hybrid DFT (HSE06) run on Cs4IrO4 (010) in C2/m, no. 12, 10.0 Å film (remark: doubtful) finished: magnetic moment = 0.11 μB per atom
DFT-PBEsol run on ZrTi4Co in P4/mmm, no. 123 finished: magnetic moment = 0.04 μB per atom
DFT (r2SCAN) run on RbFeMo2O8 in P-3, (10-10) surface, 4.9 Å film (remark: not the ground state) finished: magnetic moment = 0.42 μB per atom
BEEF-vdW run on RuNi4Ag3 in P1, no. 1 finished: magnetic moment = 0.29 μB per atom
N12 run on YFeF6 in Fm-3m, no. 225 finished: magnetic moment = 0.62 μB per atom
DFT (r2SCAN) run on DyNbO4 in C2/c finished: magnetic moment = 0.83 μB per atom
DFT-PBEsol run on CoSn4 (100) in P4/nbm, no. 125, 6.2 Å film finished: magnetic moment = 0.09 μB per atom
HSEsol run on Eu2PBr (10-10) in R-3m, no. 166, 6.1 Å film finished: magnetic moment = 3.50 μB per atom
r2SCAN+rVV10 run on NaCrSe2 (11-20) in R3m, no. 160, 9.3 Å film finished: magnetic moment = 0.75 μB per atom
DFT-PBEsol run on CrAl3, (0001) film, about 9 Å thick, with Ga for the outermost Al finished: magnetic moment = 0.54 μB per atom
DFT-PBEsol run on Gd3GaO in Pm-3m finished: magnetic moment = 4.22 μB per atom
DFT (r2SCAN) run on KRuPb2O6 (010) in P2_1/c, no. 14, 6.3 Å film finished: magnetic moment = 0.10 μB per atom
DFT (r2SCAN) run on Nb2Cu3Al in P63/mmc, (10-10) surface, 4.3 Å film finished: magnetic moment = 0.00 μB per atom
DFT (r2SCAN) run on U2Pd2In (100) in P4/mbm, no. 127, 3.7 Å film finished: magnetic moment = 1.22 μB per atom
PBEsol+SOC run on Ba2LaFeO6 in Fm-3m, no. 225 (remark: not the ground state) finished: magnetic moment = 0.30 μB per atom
DFT-PBEsol run on Mg4NiO5 in C2/m, (100) surface, 17.1 Å film finished: magnetic moment = 0.20 μB per atom
optB86b-vdW run on L12 Fe3Ni in Pm-3m, (111) surface, 6.0 Å film finished: magnetic moment = 2.12 μB per atom
DFT (r2SCAN) run on Pt3PdNi4 in P4mm, no. 99 finished: magnetic moment = 0.59 μB per atom
DFT (r2SCAN) run on Ti6Ag3Au5 in Amm2 (remark: doubtful: the cells may be in different spin or electronic states, so their differences needn't come from the stated change) finished: magnetic moment = 0.09 μB per atom
PBEsol+SOC run on VO2 (110) in Cmcm, no. 63, 4.7 Å film finished: magnetic moment = 0.33 μB per atom
DFT (r2SCAN) run on Ti5Mn4Cu (110) in P4/mmm, no. 123, 4.2 Å film (remark: doubtful) finished: magnetic moment = 0.50 μB per atom
AM05 run on Sr4MoWO8 in Cmmm, no. 65 finished: magnetic moment = 0.00 μB per atom
DFT (LDA) run on Ir3RhCo4 (11-20) in R3m, no. 160, 6.6 Å film finished: magnetic moment = 0.88 μB per atom
r2SCAN+rVV10 run on Rb2MnHgCl6 (100) in Fm-3m, no. 225, 10.8 Å film (remark: not the ground state) finished: magnetic moment = 0.50 μB per atom
DFT (LDA) run on Fe6Ga2B in P-62m, no. 189 finished: magnetic moment = 1.25 μB per atom
HISS run on Ga2V2O7 in C2/m finished: magnetic moment = 0.18 μB per atom
DFT (r2SCAN) run on Ni3Pt3Al2 in Fmmm, no. 69 finished: magnetic moment = 0.23 μB per atom
DFT (r2SCAN) run on Ca2NiWO6 (010) in P2_1/c, no. 14, 11.0 Å film finished: magnetic moment = 0.20 μB per atom
BEEF-vdW run on FeZn2 in I41/amd finished: magnetic moment = 0.71 μB per atom
DFT (LDA) run on RhAg2F8 in C2/m, (100) surface, 9.6 Å film finished: magnetic moment = 0.14 μB per atom
hybrid DFT (HSE06) run on KNaRu2O6 (001) in C2/c, no. 15, 13.7 Å film (remark: not the ground state; doubtful) finished: magnetic moment = 0.10 μB per atom
DFT (r2SCAN) run on Nb2MnIr3 in P2/m finished: magnetic moment = 0.33 μB per atom